At the ωB97M-V/SMD//B3LYP-D4 level, the oxidation of the germanium model compound Ge(GeH3)F2–GeH3 at its Ge–Ge bond with AcOOH in water (3 further explicit waters, etchant at 1 mol/L, multistep oxidation) (remark: this method missed its lab check) shows an electronic energy of the entrance-channel complex relative to the separated-reactant asymptote of -38.0 kJ mol⁻¹, an electronic energy of the first saddle point (Ge–O bond making with H transfer) relative to the separated-reactant asymptote of -13.7 kJ mol⁻¹, an electronic energy of the intermediate adduct with respect to the isolated reactants of -14.0 kJ mol⁻¹, an electronic energy of the second transition state relative to the separated reactants (Ge-O forms, Ge-Ge breaks and O-O breaks) of 55.6 kJ/mol and an electronic energy of the exit-channel complex relative to the separated-reactant asymptote of -425.5 kJ mol⁻¹.
At the ωB97M-V/SMD//B3LYP-D4 level, F⁻ attack on a GeCl2(OH)-OGeH3 cluster representing GeO2 with Ge–O bond rupture in aqueous medium (3 further explicit waters, etchant at 1 mol/L, associative path) (remark: this method missed its lab check) shows an electronic energy of the entrance-channel complex relative to the separated-reactant asymptote of -51.6 kJ mol⁻¹, an electronic energy of TS1 (Ge–F bond formation) relative to the isolated reactants of -46.3 kJ mol⁻¹, a ΔE_el (separated reactants → INT1 adduct) of -87.7 kJ mol⁻¹, an electronic energy at the second saddle point (forming Ge···O bond) with the separated reactants taken as zero of -68.6 kJ mol⁻¹, a relative electronic energy of the second intermediate (adduct, separated reactants set to zero) of -80.9 kJ mol⁻¹ and a TS3 electronic energy relative to the sum of the isolated reactant energies (3-fold H transfer) of -43.2 kJ mol⁻¹.
At the ωB97M-V/SMD//B3LYP-D4 level, the aqueous oxidation of the Si-Si bond of Si(SiH3)(OH)2-SiH3 (a cluster model of silicon) by peracetic acid with HF (3 further explicit waters, etchant at 1 mol/L, its parts already together, multistep oxidation) (remark: this method missed its lab check) shows an electronic energy of the entrance-channel complex relative to the separated-reactant asymptote of -46.4 kJ mol⁻¹, an electronic energy of the first saddle point (Si–O bond making with H transfer) relative to the separated-reactant asymptote of 2.0 kJ mol⁻¹, an electronic energy of the intermediate adduct with respect to the isolated reactants of -6.0 kJ mol⁻¹, an electronic energy of the second transition state relative to the separated reactants (Si-O forms, Si-Si breaks, O-O breaks and 3 H transfers) of 14.6 kJ/mol and an electronic energy of the exit-channel complex relative to the separated-reactant asymptote of -601.7 kJ mol⁻¹.
According to ωB97M-V/SMD//B3LYP-D4, Sn–N bond scission in Sn(OH)3-NHSn(OH)3 (oxidized Sn nitride surface cluster) by aqueous H2O2 with retention of the O–O bond (3 further explicit waters, etchant at 1 mol/L, a path on which the metal first binds the new group) (remark: this method missed its lab check; includes the metal's uptake of water; the metal may hold too few waters; forms with a further bridge, which can be much lower, were left out) has an electronic energy of the entrance-channel complex relative to the separated-reactant asymptote of -185.3 kJ mol⁻¹, an electronic energy of the first transition state relative to the separated reactants (Sn-O forms, Sn-O breaks and H transfer) of -83.7 kJ/mol, a relative electronic energy of the intermediate with the bond uncleaved and a new ligand other than water at the metal center (separated reactants = 0) of -171.6 kJ mol⁻¹, a ΔE_elec of the Sn–N bond-breaking transition state TS2 vs. separated reactants of -113.0 kJ mol⁻¹ and an electronic energy of the exit-channel complex relative to the separated-reactant asymptote of -170.4 kJ mol⁻¹.
At the ωB97M-V/SMD//B3LYP-D4 level, the breaking of the germanium–germanium bond in Ge(GeH3)(OH)2-GeH3 (a molecular model of germanium) by H3PO4-assisted reaction with liquid water (3 further explicit waters, etchant at 1 mol/L, direct path with no adduct) (remark: this method missed its lab check) shows an electronic energy of the entrance-channel complex relative to the separated-reactant asymptote of -56.9 kJ mol⁻¹, an electronic energy of the first transition state relative to the separated reactants (Ge-O forms, Ge-Ge breaks and H transfer) of 80.9 kJ/mol, an electronic energy of the post-cleavage intermediate (new group on the central atom) minus the sum of the electronic energies of the isolated reactants of 75.3 kJ mol⁻¹, an electronic energy of the transition state involving 2 hydrogen transfers (TS2) referenced to the infinitely separated reactants of 93.7 kJ mol⁻¹ and an electronic energy of the exit-channel complex relative to the separated-reactant asymptote of -41.3 kJ mol⁻¹.
According to ωB97M-V/SMD//B3LYP-D4, the aqueous cleavage of the Si-O bond of Si(OSiH3)2(CH3)-OSiH3 (a cluster model of a low-k organosilicate) by acetic acid (3 further explicit waters, etchant at 1 mol/L, direct path with no adduct) (remark: this method missed its lab check) has an electronic energy of the entrance-channel complex relative to the separated-reactant asymptote of -39.5 kJ mol⁻¹, an electronic energy of the transition state relative to the separated reactants (Si-O forms, Si-O breaks and 4 H transfers) of 34.5 kJ/mol and an electronic energy of the exit-channel complex relative to the separated-reactant asymptote of -4.8 kJ mol⁻¹.
At the ωB97M-V/SMD//B3LYP-D4 level, the scission of the Si-N bond of SiF3-N(SiH3)2 (a Si3N4 model cluster) by H2PO4⁻ in aqueous solution (3 further explicit waters, etchant at 1 mol/L, associative path) (remark: this method missed its lab check) shows an electronic energy of the entrance-channel complex relative to the separated-reactant asymptote of -30.7 kJ mol⁻¹, an electronic energy of TS1 (Si–O bond formation) relative to the isolated reactants of -30.3 kJ mol⁻¹, a ΔE_el (separated reactants → INT1 adduct) of -30.4 kJ mol⁻¹, a TS2 electronic energy (H transfer, vs. free reactants) of -26.4 kJ mol⁻¹, a relative electronic energy of the second intermediate (adduct, separated reactants set to zero) of -89.1 kJ mol⁻¹ and a third-transition-state electronic energy ΔE measured from the isolated reactants (Si–O bond making) of -54.5 kJ mol⁻¹.
According to ωB97M-V/SMD//B3LYP-D4, the Si(NHSiH3)(NH2)2-NHSiH3 + H3PO4 reaction in water (Si–N bond breaking, silicon nitride cluster model) (3 further explicit waters, etchant at 1 mol/L, associative path) (remark: this method missed its lab check) has an electronic energy of the entrance-channel complex relative to the separated-reactant asymptote of -79.9 kJ mol⁻¹, an electronic energy of TS1 (Si–O bond formation) relative to the isolated reactants of -69.1 kJ mol⁻¹, a ΔE_el (separated reactants → INT1 adduct) of -116.6 kJ mol⁻¹, an electronic energy of the transition state involving 2 hydrogen transfers (TS2) referenced to the infinitely separated reactants of -89.8 kJ mol⁻¹, a relative electronic energy of the second intermediate (adduct, separated reactants set to zero) of -124.3 kJ mol⁻¹ and an electronic energy ΔE of the third TS (rupture of the Si–N bond) measured from the isolated reactants of -100.7 kJ mol⁻¹.
At the ωB97M-V/SMD//B3LYP-D4 level, Sn–O scission by 2 HF(aq) in the Sn(OH)3-OSn(OH)3 cluster representing SnO2 (3 further explicit waters, etchant at 1 mol/L, its parts already together, a path on which the metal first binds the new group) (remark: this method missed its lab check; includes the metal's uptake of water; the metal may hold too few waters; forms with a further bridge, which can be much lower, were left out) shows an electronic energy of the entrance-channel complex relative to the separated-reactant asymptote of -162.2 kJ mol⁻¹, an electronic energy of the first saddle point (Sn–F bond making with H transfer) relative to the separated-reactant asymptote of -148.8 kJ mol⁻¹, a first-intermediate electronic energy (after the metal binds a new group other than water, before bond cleavage) referenced to the reactants at infinite separation of -219.1 kJ mol⁻¹, an electronic energy of the second transition state relative to the separated reactants (Sn-F forms and H transfer) of -175.4 kJ/mol, an electronic energy of the second reaction intermediate referenced to the free reactants (before bond cleavage, metal bearing a new non-water ligand) of -251.7 kJ mol⁻¹ and an electronic energy ΔE of the third TS (rupture of the Sn–O bond) measured from the isolated reactants of -193.9 kJ mol⁻¹.
According to ωB97M-V/SMD//B3LYP-D4, H2O2 oxidation of the Ge–Ge linkage of GeH(OH)2-GeH3 (a molecular model of germanium) in water (3 further explicit waters, etchant at 1 mol/L, multistep oxidation) (remark: this method missed its lab check) has an electronic energy of the entrance-channel complex relative to the separated-reactant asymptote of -44.7 kJ mol⁻¹, an E_el(TS1) − E_el(separated reactants) for Ge–O bond formation with 2 H transfers of 27.1 kJ mol⁻¹, an electronic energy of the intermediate adduct with respect to the isolated reactants of 21.1 kJ mol⁻¹, an electronic energy of the second transition state relative to the separated reactants (Ge-O forms, Ge-Ge breaks and O-O breaks) of 80.0 kJ/mol and an electronic energy of the exit-channel complex relative to the separated-reactant asymptote of -422.0 kJ mol⁻¹.
According to ωB97M-V/SMD//B3LYP-D4, Ga-N bond breaking by H2PO4⁻(aq) in GaN modeled as a Ga(OH)2(H2O)-NHGa(OH)2(H2O) cluster (3 further explicit waters, etchant at 1 mol/L, a path on which the metal first binds the new group) (remark: this method missed its lab check; includes the metal's uptake of water; the metal may hold too few waters; forms with a further bridge, which can be much lower, were left out) has an electronic energy of the entrance-channel complex relative to the separated-reactant asymptote of -85.7 kJ mol⁻¹, an electronic energy of TS1 (Ga–O bond formation) relative to the isolated reactants of -68.0 kJ mol⁻¹, a relative electronic energy of the intermediate with the bond uncleaved and a new ligand other than water at the metal center (separated reactants = 0) of -106.8 kJ mol⁻¹, a ΔE_elec of the Ga–N bond-breaking transition state TS2 vs. separated reactants of -55.3 kJ mol⁻¹ and an electronic energy of the exit-channel complex relative to the separated-reactant asymptote of -108.0 kJ mol⁻¹.
According to ωB97M-V/SMD//B3LYP-D4, Ge–Si bond oxidation by peracetic acid (PAA) in water for the Ge(OSiH3)(SiH3)2-SiH3 cluster model of SiGe beneath its native oxide (3 further explicit waters, etchant at 1 mol/L, multistep oxidation) (remark: this method missed its lab check) has an electronic energy of the entrance-channel complex relative to the separated-reactant asymptote of -41.9 kJ mol⁻¹, an electronic energy of the first saddle point (Si–O bond making with H transfer) relative to the separated-reactant asymptote of 14.2 kJ mol⁻¹, an electronic energy of the intermediate relative to the separated reactants (with the bond whole) of 6.0 kJ/mol, an electronic energy of the second transition state relative to the separated reactants (Ge-O forms, Ge-Si breaks, O-O breaks and H transfer) of 22.5 kJ/mol and an electronic energy of the exit-channel complex relative to the separated-reactant asymptote of -500.9 kJ mol⁻¹.
At the ωB97M-V/SMD//B3LYP-D4 level, the aqueous cleavage of the In-N bond of In(OH)2(H2O)-NH2 (a cluster model of InN) by H3PO4 (3 further explicit waters, etchant at 1 mol/L, a path on which the metal first binds the new group) (remark: this method missed its lab check; includes the metal's uptake of water; the metal may hold too few waters) shows an electronic energy of the entrance-channel complex relative to the separated-reactant asymptote of -119.5 kJ mol⁻¹, an electronic energy of TS1 (In–O bond formation) relative to the isolated reactants of -117.2 kJ mol⁻¹, a relative electronic energy of the intermediate with the bond uncleaved and a new ligand other than water at the metal center (separated reactants = 0) of -162.2 kJ mol⁻¹, a ΔE_elec of the In–N bond-breaking transition state TS2 vs. separated reactants of -99.8 kJ mol⁻¹ and an electronic energy of the exit-channel complex relative to the separated-reactant asymptote of -133.8 kJ mol⁻¹.
At the ωB97M-V/SMD//B3LYP-D4 level, the aqueous cleavage of the Hf-O bond of Hf(OH)3-OTi(OH)3 (a cluster model of doped or mixed HfO2) by acid hydrolysis with H3O⁺ (3 further explicit waters, etchant at 1 mol/L, hydrolysis) (remark: this method missed its lab check; includes the metal's uptake of water; the metal may hold too few waters; forms with a further bridge, which can be much lower, were left out) shows an electronic energy of the entrance-channel complex relative to the separated-reactant asymptote of -154.6 kJ mol⁻¹, a ΔE‡ for Hf–O cleavage relative to separated reactants of -83.9 kJ mol⁻¹ and an electronic energy of the exit-channel complex relative to the separated-reactant asymptote of -116.8 kJ mol⁻¹.
According to ωB97M-V/SMD//B3LYP-D4, water-induced rupture of the Si–Si bond in the model SiGeSn cluster Si(SiH3)(SnH3)(OH)-SiH3 in aqueous medium (3 further explicit waters, in pure water, direct path with no adduct) (remark: this method missed its lab check) has an electronic energy of the entrance-channel complex relative to the separated-reactant asymptote of -35.3 kJ mol⁻¹, an electronic energy of the first transition state relative to the separated reactants (Si-O forms, Si-Si breaks and H transfer) of 68.2 kJ/mol, an electronic energy of the post-cleavage intermediate (new group on the central atom) minus the sum of the electronic energies of the isolated reactants of 58.2 kJ mol⁻¹, an electronic energy of the transition state involving 2 hydrogen transfers (TS2) referenced to the infinitely separated reactants of 62.3 kJ mol⁻¹ and an electronic energy of the exit-channel complex relative to the separated-reactant asymptote of -115.6 kJ mol⁻¹.
According to ωB97M-V/SMD//B3LYP-D4, Ga-As bond breaking by OH⁻(aq) in GaAs modeled as a Ga(OH)2(H2O)-AsH2 cluster (4 further explicit waters, etchant at 1 mol/L, hydrolysis) (remark: this method missed its lab check; includes the metal's uptake of water; the metal may hold too few waters) has an electronic energy of the entrance-channel complex relative to the separated-reactant asymptote of -133.7 kJ mol⁻¹, an electronic energy of the intermediate relative to the separated reactants (with the bond broken and no new group other than water on the metal) of -54.5 kJ/mol, a TS2 electronic energy (H transfer, vs. free reactants) of -39.1 kJ mol⁻¹ and an electronic energy of the exit-channel complex relative to the separated-reactant asymptote of -111.9 kJ mol⁻¹.